DFT results

## β-Si3N4(0001) (6.0 NH2/nm², 6.0 NH/nm²), adsorbed product of the step N-Zr(C5H5)(NMe2)2* + NH3 → N-Zr(C5H5)(NH2)(NMe2)* + HNMe2 (earlier: ZrCp(NMe2)3 binds at N-H and loses NMe2 as HNMe2), areal coverage of 0.67 per square nanometer
r²SCAN on r²SCAN+rVV10 geometries results
remark: the product may have lower forms
change in the vacuum energy level from the adsorbate-free to the adsorbate-covered surface: 0.23 eV